With r2SCAN+rVV10, we obtain for polar orthorhombic (Pca21) Hf0.5Zr0.5O2 with Gd on 6.25% of the cation sites and compensating vacancies on 1.56% of the O sites ((111) film at +2% biaxial strain, one quasi-random Hf15Zr15Gd2O63 cell) a mean Bader charge of Gd of 2.21 e, a mean Bader charge of Hf of 2.73 e, a mean Bader charge of Zr of 2.69 e and a mean Bader charge of O of -1.36 e.
Calculations on Gd-doped polar orthorhombic HfO2 (Pca2₁) with Gd on 12.5% of cation sites and charge-compensating vacancies on 3.12% of O sites ((111) film, εxx = εyy = +2%, single SQS cell (Hf28Gd4O62)) with r2SCAN+rVV10 yield a mean Bader charge of Gd of 2.21 e, a mean Bader charge of Hf of 2.72 e and a mean Bader charge of O of -1.37 e.
Calculations on tetragonal (P42/nmc) ZrO2 co-doped with Gd on 12.5% and Ti on 6.25% of the cation sites, with compensating vacancies on 3.12% of the O sites (0 GPa, Zr26Gd4Ti2O62 quasirandom supercell, single configuration) with r2SCAN+rVV10 yield a mean Bader charge of Gd of 2.22 e, a mean Bader charge of Zr of 2.69 e, a mean Bader charge of Ti of 2.33 e and a mean Bader charge of O of -1.35 e.
With r2SCAN+rVV10, we obtain for monoclinic (P21/c) ZrO2 with Gd on 6.25% of the cation sites and compensating vacancies on 1.56% of the O sites (clamped to the polar phase's (001) plane at +3% biaxial strain, in its own lowest orientation, one quasi-random Zr30Gd2O63 cell) a mean Bader charge of Gd of 2.20 e, a mean Bader charge of Zr of 2.68 e and a mean Bader charge of O of -1.35 e.
Calculations on tetragonal P42/nmc HfO2 with Gd and Ta substituting 6.25% and 6.25% of the cations, respectively (0 GPa, Hf28Gd2Ta2O64 quasirandom supercell, single configuration) with r2SCAN+rVV10 (remark: the tetragonal cell is distorted, and is tetragonal only on average) yield a mean Bader charge of Gd of 2.22 e, a mean Bader charge of Hf of 2.74 e, a mean Bader charge of Ta of 3.02 e and a mean Bader charge of O of -1.36 e.
With r2SCAN+rVV10, we obtain for m-ZrO2 (space group P21/c) with substitutional Gd at 12.5% and Si at 6.25% of cation sites plus charge-compensating vacancies at 3.12% of O sites (0 GPa, Zr26Gd4Si2O62 quasirandom supercell, single configuration) a mean Bader charge of Gd of 2.21 e, a mean Bader charge of Zr of 2.67 e, a mean Bader charge of Si of 3.30 e and a mean Bader charge of O of -1.37 e.
Calculations on tetragonal (P42/nmc) Hf0.5Zr0.5O2 co-doped with Gd on 6.25% and Ga on 6.25% of the cation sites, with compensating vacancies on 3.12% of the O sites (0 GPa, Hf14Zr14Gd2Ga2O62 quasirandom supercell, single configuration) with r2SCAN+rVV10 yield a mean Bader charge of Gd of 2.23 e, a mean Bader charge of Hf of 2.73 e, a mean Bader charge of Zr of 2.69 e, a mean Bader charge of Ga of 1.99 e and a mean Bader charge of O of -1.36 e.
With r2SCAN+rVV10, we obtain for antipolar o-HfO2 (Pbca) with 6.25% of cation sites occupied by Gd and 6.25% by Nb (0 GPa, Hf28Gd2Nb2O64 quasirandom supercell, single configuration) a mean Bader charge of Gd of 2.21 e, a mean Bader charge of Hf of 2.73 e, a mean Bader charge of Nb of 2.89 e and a mean Bader charge of O of -1.35 e.